First-principles data

ordered PbTe₀.₅S₀.₅ (112̄0) surface (R3̄m, #166), 4.4 Å film
functional: revPBE
remark: doubtful: it includes the strain energy of another functional's geometry
γ_surf: 0.07 J/m2